Calculated properties

According to DD-RSH-CAM, a neutral B-on-Ga antisite in GaBNP (No. 156) (36-atom host supercell) has a calculated widest gap near the Fermi level of 1.289 eV and a calculated gap between filled and empty levels of 1.289 eV. At the r2SCAN level, a neutral Cr-on-Pd antisite (site 2 of 5) in CrPd14Ga (P4/mmm) (32-atom cell) shows a mean outward shift of the defect site's first shell of neighbours of -0.022 Å and a largest shift of a host atom of 0.035 Å. At the HSE06 level, Ca₂BeN₂ (No. 139) shows a calculated smallest direct gap of 2.074 eV. According to rMS-RPBEl, a (001) thin film of Ba₃Ag₂Sn₂ (~8 Å thick, indexed on the ordered crystal's axes, outermost Sn replaced by Si) has a density of states within about 0.2 eV of the Fermi level of 0.612 states/eV per atom. At the HISS level, an Al-on-Ga substitution in Fr₂RbGaF₆ (No. 225) (site fraction 1/4) shows a calculated widest gap near the Fermi level of 8.868 eV and a calculated gap between filled and empty levels of 8.868 eV. At the PBEsol level, In₃Al₂P₂As₃ (No. 44) shows a longitudinal speed of sound in a polycrystal of 4.923 km/s, a transverse speed of sound in a polycrystal of 2.695 km/s and an elastic Debye temperature of 306.7 K. At the r2SCAN level, MgYCu₂ (No. 225) shows an energy of formation of -0.18 eV per atom. At the r2SCAN level, a neutral vacant O site (next to 1 Ni) in Ba₂NiO₄ (No. 139) (35-atom simulation cell, with respect to the elemental phases) shows a defect formation energy of 0.45 eV. At the BEEF-vdW level, the (100) facet of HgSn₃SbAs (No. 11) (film thickness 8.7 Å) shows a work function of 4.32 eV. According to r2SCAN, a Hf-on-La substitution in rhombohedral LaCuO₃ (site fraction 1/8) (remark: doubtful) has a substitution energy of 0.31 eV. At the PET-OMat-S (machine-learned potential) level, I substituting for Se in Nb3MnSe6 (P6322) (1 in 24) shows a substitution energy of 0.94 eV. According to HISS, the (001) facet of BaLa₂SnO₆ (No. 14) (film thickness 4.4 Å) has an electron affinity of 1.05 eV. At the r2SCAN level, a Pt-on-Pd substitution in CaPdSi (No. 14) (site fraction 1/8) shows a density of states within about 0.4 eV of the Fermi level of 0.342 states/eV per atom. According to HSE06, the (100) facet of AgCuIn₂Te₄ (No. 121) (film thickness 6.3 Å) has an ionization potential of 5.54 eV. At the PBEsol level, a two-dimensional (2D) nanosheet of RuS shows a work function of 4.73 eV. At the r2SCAN level, TiGaO3 (R3c) shows a net moment of 0.20 μB per atom. At the r2SCAN level, the (100) facet of BaRu₂BP (No. 107) (film thickness 4.0 Å) shows a work function of 4.32 eV. According to r2SCAN, Ce substituting for Ti in epsilon-Ti2N (P42/mnm) (12.5% Ce) has a lattice constant a of 5.085 Å, a lattice constant c of 3.101 Å, a mean distance from the doped site to its 3 nearest neighbours of 2.355 Å and a change in volume per atom of 8.786 %. At the r2SCAN+rVV10 level, the (110) facet of NbRu₂Al (No. 123) (film thickness 8.7 Å) shows a work function of 4.65 eV. At the HSE06 level, the (100) facet of BaNiO₂ (No. 63) (film thickness 11.3 Å) (remark: doubtful: it includes the strain energy of another functional's geometry) shows a surface energy of 1.20 J/m². According to r2SCAN, the (100) facet of Nb₃Al₈ (No. 12) (film thickness 13.8 Å) has a surface energy of 2.00 J/m². At the HSE06+D3(BJ) level, a sheet of SnTeS4 (Pmn21) (2 layers) shows a calculated band gap of 1.37 eV. At the r2SCAN level, LaY₃Hf₄O₁₄ (No. 166) (remark: doubtful) shows a hole mass (harmonic mean over directions) of 0.845 m_e. At the PBEsol level, a Cl-on-Te substitution (next to 3 Na, 1 Sr and 2 Th) in Na₂SrThTe₄ (No. 10) (site fraction 1/16) (remark: doubtful) shows a net spin moment of the cell of 0.111 μB and a largest spin moment on one atom of 0.024 μB. At the r2SCAN+rVV10 level, the (010) facet of Cu₂HgIn₂S₅ (No. 8) (film thickness 5.9 Å) shows a surface energy of 0.68 J/m². According to SevenNet-l3i5 (machine-learned potential), HfTi₂C₂ (No. 166) (remark: without LO-TO splitting) has a top optical phonon of 622 cm⁻¹. At the PBEsol level, Ba5Mg (C2/m) shows a volume of 51.4 Å³ per atom. According to HSE06, neutral F in an interstitial position in Li₂BiSbTe₄ (No. 10) (32-atom simulation cell, with respect to the elemental phases) (remark: doubtful: it includes the strain energy of another functional's geometry) has a defect formation energy of -2.17 eV. According to PET-OMat-S (machine-learned potential), the (110) facet of Pb₄CdS₅ (No. 79) (film thickness 12.9 Å) has a surface energy of 0.19 J/m². According to r2SCAN, neutral C in an interstitial position in TiMo₆CrN₈ (No. 2) (32-atom simulation cell, with respect to the elemental phases) has a defect formation energy of 3.35 eV. At the PBEsol level, CdHg₃S₂Te₂ (No. 38) shows a shear modulus (Hill average) of 13.21 GPa, a Young's modulus (Hill average) of 36.41 GPa, a Poisson's ratio (Hill average) of 0.378, a longitudinal speed of sound in a polycrystal of 3.049 km/s, a transverse speed of sound in a polycrystal of 1.352 km/s and an elastic Debye temperature of 146.7 K. According to HSE03, a neutral N interstitial in Ta3Ru (Pm-3n) (32-atom cell) has a density of states within about 0.4 eV of the Fermi level of 0.472 states/eV per atom.